r²SCAN run on La3Ni3Sn (P63/m) finished: electric field gradient V_zz at La = -8.90 ×10²¹ V/m², electric field gradient asymmetry η at the lanthanum nucleus = 0.46, absolute value of eQV_zz/h at the lanthanum nucleus = 44.3 MHz, maximum lanthanum nuclear quadrupole resonance (NQR) frequency = 9.29 MHz, electric field gradient V_zz at Ni = -2.89 ×10²¹ V/m², electric field gradient asymmetry η at the nickel nucleus = 0.68
r²SCAN run on dimolybdenum carbide (Mo2C) (R-3m, No. 166) finished: electric field gradient V_zz at Mo = -2.78 ×10²¹ V/m², electric field gradient asymmetry η at the molybdenum nucleus = 0.00, absolute value of eQV_zz/h at the molybdenum nucleus = 1.48 MHz, maximum molybdenum nuclear quadrupole resonance (NQR) frequency = 0.444 MHz, electric field gradient V_zz at C = 0.28 ×10²¹ V/m², electric field gradient asymmetry η at the carbon nucleus = 0.00
r²SCAN run on Zr5Pb3Ge (P63/mcm) finished: electric field gradient V_zz at Pb = -21.9 ×10²¹ V/m², electric field gradient asymmetry η at the lead nucleus = 0.76, electric field gradient V_zz at Ge = 10.5 ×10²¹ V/m², electric field gradient asymmetry η at the germanium nucleus = 0.00, absolute value of eQV_zz/h at the germanium nucleus = 49.9 MHz, maximum germanium nuclear quadrupole resonance (NQR) frequency = 8.32 MHz
r²SCAN+rVV10 run on cubic cesium strontium chloride (Pm-3m, No. 221) finished: electric field gradient V_zz at Cs = 0.00 ×10²¹ V/m², electric field gradient V_zz at Sr = 0.00 ×10²¹ V/m², electric field gradient V_zz at Cl = 1.11 ×10²¹ V/m², electric field gradient asymmetry η at the chlorine nucleus = 0.00, absolute value of eQV_zz/h at the chlorine nucleus = 2.19 MHz, maximum chlorine nuclear quadrupole resonance (NQR) frequency = 1.10 MHz
r²SCAN run on ScMnFeC2 (I-4m2, No. 119) finished: electric field gradient V_zz at Sc = -2.34 ×10²¹ V/m², electric field gradient asymmetry η at the scandium nucleus = 0.00, absolute value of eQV_zz/h at the scandium nucleus = 12.4 MHz, maximum scandium nuclear quadrupole resonance (NQR) frequency = 2.66 MHz, electric field gradient V_zz at Mn = 2.57 ×10²¹ V/m², electric field gradient asymmetry η at the manganese nucleus = 0.00
r²SCAN+rVV10 run on C14H28CuN2O12S2 (P-1, No. 2) finished: electric field gradient V_zz at N = 2.54 ×10²¹ V/m², electric field gradient asymmetry η at the nitrogen nucleus = 0.24, absolute value of eQV_zz/h at the nitrogen nucleus = 1.25 MHz, maximum nitrogen nuclear quadrupole resonance (NQR) frequency = 1.02 MHz, electric field gradient V_zz at Cu = -16.4 ×10²¹ V/m², electric field gradient asymmetry η at the copper nucleus = 0.06
r²SCAN run on CuAg2ZnGa (Imm2, No. 44) finished: electric field gradient V_zz at Cu = -1.53 ×10²¹ V/m², electric field gradient asymmetry η at the copper nucleus = 0.73, absolute value of eQV_zz/h at the copper nucleus = 8.12 MHz, maximum copper nuclear quadrupole resonance (NQR) frequency = 4.40 MHz, electric field gradient V_zz at Zn = 6.02 ×10²¹ V/m², electric field gradient asymmetry η at the zinc nucleus = 0.30
r²SCAN+rVV10 run on ordered NbSeI0.5Br0.5 (Imm2, No. 44) finished: electric field gradient V_zz at I = -18.6 ×10²¹ V/m², electric field gradient asymmetry η at the iodine nucleus = 0.08, absolute value of eQV_zz/h at the iodine nucleus = 309 MHz, maximum iodine nuclear quadrupole resonance (NQR) frequency = 92.5 MHz, electric field gradient V_zz at Br = -13.8 ×10²¹ V/m², electric field gradient asymmetry η at the bromine nucleus = 0.09
r²SCAN+rVV10 run on Mg(IO3)Cl (Cmce) finished: electric field gradient V_zz at Mg = 0.86 ×10²¹ V/m², electric field gradient asymmetry η at the magnesium nucleus = 0.98, absolute value of eQV_zz/h at the magnesium nucleus = 4.13 MHz, maximum magnesium nuclear quadrupole resonance (NQR) frequency = 1.10 MHz, electric field gradient V_zz at I = -58.4 ×10²¹ V/m², electric field gradient asymmetry η at the iodine nucleus = 0.18
r²SCAN run on La2Zn2In (Cmmm, No. 65) finished: electric field gradient V_zz at La = 9.32 ×10²¹ V/m², electric field gradient asymmetry η at the lanthanum nucleus = 0.01, absolute value of eQV_zz/h at the lanthanum nucleus = 46.4 MHz, maximum lanthanum nuclear quadrupole resonance (NQR) frequency = 9.94 MHz, electric field gradient V_zz at Zn = 4.55 ×10²¹ V/m², electric field gradient asymmetry η at the zinc nucleus = 0.69
r²SCAN run on AcAuAsH (P3m1, No. 156) finished: electric field gradient V_zz at H = 0.185 ×10²¹ V/m², electric field gradient asymmetry η at the hydrogen nucleus = 0.00, absolute value of eQV_zz/h at the hydrogen nucleus = 0.013 MHz, maximum hydrogen nuclear quadrupole resonance (NQR) frequency = 0.010 MHz
r²SCAN run on Y3Pd4Si4 (Immm, No. 71) finished: electric field gradient V_zz at Pd = -4.84 ×10²¹ V/m², electric field gradient asymmetry η at the palladium nucleus = 0.14, absolute value of eQV_zz/h at the palladium nucleus = 77.3 MHz, maximum palladium nuclear quadrupole resonance (NQR) frequency = 23.1 MHz
r²SCAN run on Cu2MgAsSe4 (I-42m, No. 121) finished: electric field gradient V_zz at Cu = -1.60 ×10²¹ V/m², electric field gradient asymmetry η at the copper nucleus = 0.00, absolute value of eQV_zz/h at the copper nucleus = 8.49 MHz, maximum copper nuclear quadrupole resonance (NQR) frequency = 4.24 MHz, electric field gradient V_zz at Mg = -0.01 ×10²¹ V/m², electric field gradient V_zz at As = 2.21 ×10²¹ V/m²
r²SCAN run on Mg4Ni2Sn5 (P2/m, No. 10) finished: electric field gradient V_zz at Ni = -2.34 ×10²¹ V/m², electric field gradient asymmetry η at the nickel nucleus = 0.05, absolute value of eQV_zz/h at the nickel nucleus = 9.16 MHz, maximum nickel nuclear quadrupole resonance (NQR) frequency = 4.58 MHz
r²SCAN run on La6Pt13Zn4 (Im-3m) finished: electric field gradient V_zz at La = 12.2 ×10²¹ V/m², electric field gradient asymmetry η at the lanthanum nucleus = 0.00, absolute value of eQV_zz/h at the lanthanum nucleus = 60.6 MHz, maximum lanthanum nuclear quadrupole resonance (NQR) frequency = 13.0 MHz, electric field gradient V_zz at Zn = 10.6 ×10²¹ V/m², electric field gradient asymmetry η at the zinc nucleus = 0.00
r²SCAN+U run on YVF5 (C2/c, No. 15) finished: electric field gradient V_zz at Y = -8.80 ×10²¹ V/m², electric field gradient asymmetry η at the yttrium nucleus = 0.29, electric field gradient V_zz at V = 3.40 ×10²¹ V/m², electric field gradient asymmetry η at the vanadium nucleus = 0.77, absolute value of eQV_zz/h at the vanadium nucleus = 4.27 MHz, maximum vanadium nuclear quadrupole resonance (NQR) frequency = 0.857 MHz